First-principles data

With r2SCAN on HSE06 geometries, we obtain for an arsenic–zinc defect pair (As(N)–Zn(Ga)) in wurtzite GaN [P63mc, no. 186] (charge 0, spin 1/2, about Cs symmetry, nucleus: Ga with 3 N at 1.92 to 1.93 Å and 1 As at 2.29 Å, 2.29 Å from the atom with the most spin) a ⁶⁹Ga quadrupolar coupling constant CQ of 14.3 MHz and a Voronoi spin population of the atom of 0.009 electrons.